{"compound": "A15 V3Au", "space_group": "Pm-3n", "method": "MS-B86bl", "DOS within ~0.4 eV of E_F [states/eV per atom]": 1.346}